First-principles data

r2SCAN+rVV10 gives the removal of one surface atom as HfF4(g) on initially bare amorphous HfO2 surface after substitution of 2 F for each of 10.0 O atoms per nm² (1.20 nm² cell) (remark: not checked against measurements; a rebuilt layer, which a real surface needn't reach; an upper bound; one patch of a glass that a learned potential made; the slab may be too thin) a ΔE_rem (minimum over sites found, any ligands supplied by the surface) of 2.70 eV.
HSE06 predicts that a C_O-H_i pair in baddeleyite (zirconium(IV) oxide) (charge 0, spin 1/2, on the O site with 3 Zr at a mean 2.09 Å, about C1 symmetry, nucleus: Zr with 6 O at 2.10 to 2.24 Å, 1 C at 2.21 Å and 1 H at 2.25 Å, 2.21 Å from the atom with the most spin) (remark: this charge is never the stable one; the isotropic part is numerically unsure by about 3 MHz; the isotropic part lacks core polarization) has a smallest-magnitude principal value of the ⁹¹Zr hyperfine tensor of -16.9 MHz, a ⁹¹Zr hyperfine interaction tensor eigenvalue of second-largest magnitude of -18.4 MHz and a ⁹¹Zr hyperfine interaction tensor eigenvalue of greatest magnitude of -30.8 MHz.
r2SCAN predicts that an O atom (bonded to 1 In and 2 Zn; 3.67 Å from the defect) at interstitial H (charge -1; as a hydroxyl; nearest metals Zn at 2.4 Å, Zn at 2.5 Å, In at 2.6 Å, Zn at 2.7 Å and In at 2.9 Å) in a-In-Zn-O (cation ratio In:Zn = 1:5) (remark: such values missed their lab check; a learned potential made the glass; it may ionize in a larger cell; metals trap two of the electrons, and in HSE06 such forms are almost never as stable as charge +1) has a ¹⁷O NMR quadrupolar coupling parameter C_Q of 3.78 MHz and a quadrupole asymmetry parameter η of 0.73.
r2SCAN gives (111) cleavage of elemental rhodium (Fm-3m, #225) (cut between atomic planes 2.19 Å apart) (remark: not checked against measurements) a relaxed cleavage energy (sum over both faces, 1×1 cell) of 4.54 J m⁻², an ideal work of separation W_sep to create two unrelaxed surfaces of 4.59 J m⁻², a maximum traction under rigid separation of 34.6 GPa, an opening δ at σ_max of 0.45 angstrom and a rigid W_sep per broken bond of 0.60 eV.